compound & symmetry & method & volume per atom [A^3/atom] \\
\hline
Cs$_{2}$Pt$_{3}$Pb$_{5}$ & #191 & DFT (r2SCAN) & 42.9 \\
LiMgI$_{3}$ & #162 & r2SCAN+rVV10 & 33.9 \\